Simulation summary

α-gallium mononitride, germanium incorporated on the nitrogen sublattice (GeN), charge +1, spin 1, about C3v symmetry, nucleus: Ga with 4 N at 1.92 to 1.96 Å, 4.98 Å from the atom with the most spin, mean of 6 alike by hybrid DFT (HSE06) (remark: the isotropic part lacks core polarization) → ⁶⁹Ga principal hyperfine coupling constant (smallest in magnitude) 6.10 MHz, ⁶⁹Ga principal hyperfine coupling constant (second largest in magnitude) 6.63 MHz, ⁶⁹Ga principal hyperfine coupling constant (largest in magnitude) 12.6 MHz